Calculated properties

formula	space group	functional	remark	energy of mixing from KY2MnO5 and KLa2MnO5 in the Immm structure [meV/atom]
KLaYMnO5	Imm2	r2SCAN-L	doubtful: it includes the strain energy of another functional's geometry	11.48